First-principles data

HSE predicts that the N–N complex (NO–NO) in ordered Hf0.5Zr0.5O2 (space group Pc) (polar orthorhombic phase, Hf and Zr in alternate (001) planes, charge +3, spin 1/2, on the O site with 2 Hf and 1 Zr at a mean 2.11 Å and the O site with 2 Hf and 2 Zr at a mean 2.19 Å, about C1 symmetry, nucleus: Hf with 6 O at 1.96 to 2.35 Å and 2 N at 2.21 to 2.70 Å, 2.7 Å from the atom with the most spin) (remark: the isotropic part lacks core polarization) has an A_iso(¹⁷⁷Hf) of 67.3 MHz and a dipolar ¹⁷⁷Hf hyperfine coupling constant T (A∥ = a_iso + 2T) of 6.69 MHz.

HSE06 on r2SCAN geometries gives ZnO:V (P63mc, [V] = 2.6×10²¹ cm⁻³, 6.25% of Zn sites) (neutral dopants arranged periodically, fixed undoped r2SCAN cell, without spin-orbit interaction) (remark: not checked against measurements) a calculated EC − EV of the undoped host of 2.514 eV.

r2SCAN+rVV10 predicts that the etch step (*Ge)SiH(OH)2 + HF(g) → *GeH + SiHF(OH)2(g) (HF breaking the last Si-Ge back bond) on H-terminated Ge(111) (one H per surface Ge atom) (1.25 nm² supercell) has a vibrational zero-point correction to ΔE‡ with respect to the pre-reaction adsorption complex of -0.12 eV, a ZPE correction to the transition-state energy relative to the separated reactants of -0.02 eV, a zero-point vibrational energy (ZPVE) correction to the pre-reaction adsorption energy of 0.1 eV and a ZPE(separated products) − ZPE(separated reactants) of 0.01 eV.

optB88-vdW//rev-vdW-DF2 gives the loss of one H atom from adsorbed CH3CH(CH3)OH to the Rh(111) surface, leaving CH3CH(CH3)O* and H*, at a CH2CHCH2 precoverage of 3.0 per nm² (1.01 nm² surface supercell) (remark: the same calculation in rev-vdW-DF2 missed its lab check on clean surfaces' barriers) a barrier height from the adsorbed reactant to the transition state of 0.78 eV.

HSE predicts that a Si vacancy near the interface of ZrO2/SiO2 on Si(001) (7.2 Å into the Si from interface 1, the upper (001) face of Si against SiO2, at a site bonded to 4 Si) (remark: one site in one model; a nearby site is lower; a lower state of another sort isn't counted; the defect moves or rebonds away from this site; not converged with the cell's size; this method missed its lab check) has an effective correlation energy U_eff at charge state -1 of 0.42 eV.

PBEsol on HSE06 geometries predicts that the Ga–O complex (GaSi–OC) in 4H-SiC (space group P63mc) (4H polytype, charge 0, spin 1/2, on the hexagonal site of Si and the quasi-cubic site of C, about C1 symmetry, nucleus: O with 2 Si at 1.76 Å and 1 Ga at 2.15 Å, part of the defect, 2.45 Å from the atom with the most spin) has an isotropic part of the ¹⁷O hyperfine tensor of -235 MHz, a ¹⁷O dipolar hyperfine coupling T (A∥ = a_iso + 2T) of -5.90 MHz and a net spin within the atom's Voronoi cell of 0.090 electrons.

r²SCAN gives the C–Mg complex (CAl–MgAl) in α-Al2O3 (charge +3, C1 symmetry, local vibrational mode: the highest of 3, mainly a stretch of O-C) (remark: the ground state's spin is unsure) a kinetic energy distribution (KED) fraction for the C atom in the defect of 0.73, a fraction of the mode's kinetic energy on one O atom 1.28 Å from the defect C atom of 0.20, a fraction of the mode's kinetic energy on one O atom 1.30 Å from the defect C atom of 0.04 and an angle between the c axis and the displacement of the defect C atom of 86 °.

optB86b-vdW gives a parallel bilayer of GaSe-type InS on ZrSe2 sliding from AbC AbbA to AbC BccB stacking (stacking listed bottom to top, anions in uppercase, layers strained to a common in-plane lattice constant) (remark: not checked against measurements) a lattice constant of 3.814 Å, a change in the electrostatic potential discontinuity, top-side minus bottom-side vacuum of -32.4 mV and a switchable 2D sheet polarization (half the size of the change in dipole per area normal to the plane) of 0.143 pC/m.